formula  space group  system  functional  remark  result
H-transfer step from adsorbed NH2NH to the Rh(111) surface, NH2NH* → NH2N* + H*  -  -  rev-vdW-DF2  this method missed its lab check  activation energy from the adsorbed reactant 1.24 eV
baddeleyite-type hafnium oxide  -  tellurium at the oxygen position, oxygen site having 3 hafnium neighbours, mean distance 2.08 Å, excess of spin-up over spin-down worth 1 μB at charge +3 and 0 μB at charge +2, charge +3 relaxed to a metastable form  DD-r2SCAN  it has rearranged away from the named sites; one charge is never the lowest (negative U); the host also self-traps holes; such barriers missed their lab check, and real ones can be far lower  ΔEb for hole capture, q = +2 (classical, from potential energy curves along the configuration coordinate) 0.52 eV; hole capture barrier from Marcus theory (initial charge state +2) 0.40 eV
β-Si3N4(0001) with a mixed termination of 6.0 NH2 nm⁻² and 6.0 NH nm⁻²  -  etch step (*N)SnF3 + H2O(g) → *NH + SnF3(OH)(g) (H2O breaking the last Sn-N back bond; once the site has reacted with 2 HF; Sn in place of the reacting Si atom; the site also has a dative bond to *NH; the site also has a dative bond to *NH2), computational cell spanning 1.50 nm² in the surface plane  rev-vdW-DF2//r2SCAN+rVV10  r2SCAN+rVV10 missed its lab check on barriers  ΔE‡ relative to the adsorbed reactants 1.30 eV; transition-state energy relative to the separated reactants 0.79 eV; transition-state energy relative to the adsorbed products 1.66 eV; overall activation energy (maximum energy rise from any state to any later state, desorption included) 2.19 eV
one Cl atom replacing one O atom in amorphous In-Ga-Zn oxide (In:Ga:Zn atomic ratio 1:4:1)  -  on a threefold O site with Ga neighbors at 1.90, 1.90 and 1.92 Å in the pristine host, Fermi energy at the conduction band edge, with respect to ½Cl2 and ½O2  HSE06  a learned potential made the glass; not checked against measurements; one site in one model; may include the glass's own relaxation; includes a lasting rearrangement of the glass  defect formation energy, q = +1 2.72 eV; defect formation energy, q = -1 3.19 eV
reaction MoO2Br2(g) + 2/9 (CH3)3CNH2(g) → Mo(s) + 8/9 CO2(g) + 1/9 N2(g) + 2 HBr(g) + 2/9 H2O(g)  -  -  optB88-vdW//rev-vdW-DF2  this method missed its lab check, putting depositions too far uphill  electronic energy change of the reaction, ΔE 2.23 eV; ΔG at 200 °C with each gas at 1 bar 0.80 eV; ΔG at 300 °C with each gas at 1 bar 0.55 eV; ΔG at 400 °C with each gas at 1 bar 0.30 eV
polar orthorhombic (Pca21) Hf0.5Zr0.5O2 with Ge on 6.25% of the cation sites  -  stress-free, one quasi-random Hf15Zr15Ge2O64 cell, single domain, axis 1 the long one and 3 along the polarization as counted from fluorite  HSE06  not checked against measurements  effective thin-film piezoelectric constant d33,f, clamped in plane, along c -4.68 pm/V
amorphous InGaZnO4 with a low mass density of 5.53 g cm⁻³  -  O atom (bonded to 1 In and 2 Ga; 3.21 Å from the defect) at interstitial H (charge -1; as H on metal; nearest metals In at 1.7 Å, Ga at 2.9 Å, In at 2.9 Å, Ga at 3.4 Å and Ga at 3.5 Å)  LAK on r2SCAN geometries  such values missed their lab check; a learned potential made the glass; usually not the lowest form at this charge; includes a lasting rearrangement of the glass  ¹⁷O quadrupolar coupling constant C_Q 3.44 MHz
cyclo[C(O)CH2CHCHCHCHCHCH] adsorbed on Cu(111)  -  -  rev-vdW-DF2  -  zero-point energy change on adsorption (ΔZPE) -0.05 eV; net Bader charge of the adsorbate -0.80 e; ΔΦ_ads at an area of 0.9 nm² per adsorbate -0.97 eV; wavenumber of the stiffest harmonic adsorbate mode 3049 cm⁻¹
SiBrCH3(a) → SiCH3(a) + Br(a) on the Si-terminated (112) face of the tetragonal polymorph of MoSi2  -  -  harmonic transition-state theory on optB88-vdW//rev-vdW-DF2  the same calculation in rev-vdW-DF2 missed its lab check on barriers  log10 of the rate constant of the forward reaction in s⁻¹ at 200 °C 10.1; log10 of the rate constant of the forward reaction in s⁻¹ at 300 °C 10.5; log10 of the rate constant of the forward reaction in s⁻¹ at 400 °C 10.7
the gas-phase dissociative ionization e⁻ + SiH2(OMe) → SiH(OMe) + H⁺ + 2 e⁻  -  -  PBE0-D3(BJ)//ωB97X-D3(BJ)  not checked against measurements  thermochemical threshold at 0 K 16.02 eV
wurtzite GaN  P63mc  Na on Ga's site, charge -2, no free-carrier scattering, 1e20 defects/cm³, averaged over directions  r2SCAN + T-matrix and Boltzmann transport  this method missed its lab check on dopants that give free carriers  lattice thermal conductivity κL at 300 K in the mass-only approximation for defect scattering 173 W m⁻¹ K⁻¹
single ruthenium adatom on a bare NiAl(110) surface  -  -  r2SCAN+rVV10  this method missed its lab check on metal adatoms  adatom adsorption energy E_ads (gas-phase atom as zero, negative if bound) -4.544 eV
first transition state in the aqueous cleavage of the Si-N bond of Si(OH)3-N(CH3)2 (a cluster model of SiCN) by acid hydrolysis with H3O⁺  -  3 further explicit waters, etchant at 1 mol/L, associative path; at this point: Si-O forms  B3LYP-D4/C-PCM  -  silicon–nitrogen separation along the bond to the leaving group 1.898 angstrom; magnitude of the imaginary vibrational frequency 127 cm⁻¹; Si···O distance for the bond being formed 2.253 angstrom; angle of the bond being formed to the leaving-group bond 176 deg
gaseous AuBr3  -  name: gold tribromide  binary-encounter-Bethe (BEB) theory on Hartree-Fock orbitals with an ωB97M-V threshold  not checked against measurements; its ionization threshold is unsure; Hartree-Fock's electronic state may differ from DFT's  total electron impact ionisation cross-section at 10 eV 0.00406 Å²; total electron impact ionisation cross-section at 12 eV 0.546 Å²; total electron impact ionisation cross-section at 15 eV 2.90 Å²; total electron impact ionisation cross-section at 20 eV 6.76 Å²; total electron impact ionisation cross-section at 30 eV 11.7 Å²; total electron impact ionisation cross-section at 50 eV 15.5 Å²
SiH3I(ads) → SiH3(ads) + I(ads) on TiSi(210) (Si termination, b < c < a setting)  -  -  optB88-vdW//rev-vdW-DF2  the same calculation in rev-vdW-DF2 missed its lab check; it probably has a faster way to split  activation energy from the adsorbed reactant 0.00 eV; TS energy vs. gas-phase reactant -1.68 eV
amorphous HfOF2 (a-HfOF2)  -  reaction Hf(hfac)* + 3 F* → Hf vacancy + HfF3(hfac)(g) at a top Hf atom (originally bonded to 6 F), simulation cell with a 1.39 nm² cross-section parallel to the surface  RPBE//r2SCAN+rVV10  not checked against measurements; a state may be metastable; one site of one small amorphous model  energy cost of releasing the etch product from the surface into the gas phase 0.60 eV
RuO(acac)* dissociation to Ru(acac)* + O* on the (10-11) surface of ruthenium  -  acac: acetylacetonate  harmonic transition-state theory on r2SCAN+rVV10//rev-vdW-DF2  the same calculation in rev-vdW-DF2 missed its lab check on barriers  log10 of the rate constant of the forward reaction in s⁻¹ at 200 °C 9.0; log10 of the rate constant of the forward reaction in s⁻¹ at 300 °C 9.7; log10 of the rate constant of the forward reaction in s⁻¹ at 400 °C 10.2
A-lanthanum oxide  -  carbon at the oxygen position, most stable configuration of each charge state  DD-r2SCAN  not checked against measurements  P_min (q = -2, EF at VBM), lowest principal value of the elastic dipole tensor Pij (P > 0 for expansion) 9.1 eV; intermediate principal value of the force dipole tensor (elastic dipole, positive for dilation of the crystal) in the -2 charge state, EF at the valence band top 10.2 eV; largest principal value of the elastic dipole tensor in charge state -2 with the Fermi level at the VBM (positive for lattice expansion) 10.2 eV
α-alumina  R-3c, No. 167  phosphorus at the aluminum position, charge -1, spin 1/2, about C3 symmetry, nucleus: Al with 6 O at 1.87 to 1.98 Å, 3.18 Å from the atom with the most spin  DD-PBE0 on HSE06 geometries  the isotropic part lacks core polarization  isotropic hyperfine parameter a for ²⁷Al -6.09 MHz; axial hyperfine coupling constant b of ²⁷Al with A∥ = a + 2b 0.93 MHz
Si–Ge oxidation reaction between HO2⁻ and the SiH2F–GeH3 molecular cluster model of SiGe in aqueous solution  -  3 additional explicit waters, etchant concentration 1 mol L⁻¹, via a stepwise oxidation mechanism, not the lowest route located  ωB97M-V/C-PCM//B3LYP-D4  this method missed its lab check; rough, as a constrained structure stands in for a saddle; ωB97M-V's barriers for Ge and SiGe are far above those from measured etch rates  Gibbs free energy of activation ΔG‡ at 25 °C for the greatest climb from the reactants or any previously reached minimum 64.4 kJ/mol
Rh(CH2CHCH2)3/purge/SiH3Cl/purge sequence for thermal RhSi ALD on MnP-structured RhSi(011) with Si termination (cell axes b < a < c)  -  doses: 10 Pa for 2 s then 100 Pa for 10 s, with 5 s purges  a mean-field microkinetic model on rev-vdW-DF2 (worse than guessing on published processes)  this model missed its lab check; growth from the precursor alone may be false; the precursor already loosens a ligand as it lands; the model has no sink for the precursor's carbon, so any that stays limits growth; some by-products' volatility is assumed; rests on which adsorbates are assumed to crowd each other; the precursor may go on decomposing, so the real window may end far lower; the film may be impure  lower limit of the ALD temperature window (scanned from 50 to 400 °C) 150 °C
amorphous oxide of In and Ga in the atomic ratio 1:1  -  O atom (bonded to 2 In and 1 Ga; 2.33 Å from the defect) at an O vacancy (charge +2; the missing O was bonded to 3 In and 1 Ga; nearest metals Ga at 2.0 Å, In at 2.3 Å, In at 2.5 Å, In at 2.7 Å and In at 3.3 Å)  r2SCAN  such values missed their lab check; a learned potential made the glass  ¹⁷O quadrupolar coupling constant C_Q 6.49 MHz; electric field gradient asymmetry parameter 0.16
HfO2 (polar orthorhombic Pca2₁) doped with La on 6.25% of the cation sublattice and charge-balanced by vacancies on 1.56% of O sites  -  film orientation (001), +3% biaxial strain, Hf30La2O63 simulation cell, one quasi-random structure  r2SCAN+rVV10  -  density 9.763 g cm⁻³; effective polar phonon wavenumber 258 cm⁻¹
gas-phase reaction Ir(allyl)(cod) + NH3 → Ir(NH2)(cod) + propene  -  cod: 1,5-cyclooctadiene  CCSD(T)//PBE0-D3(BJ)  not checked against measurements; the saddle lies below the separated products; the barrier from the reactants' complex may be much higher  single-step enthalpy of the transition state relative to separated reactants at 298 K 60.3 kJ/mol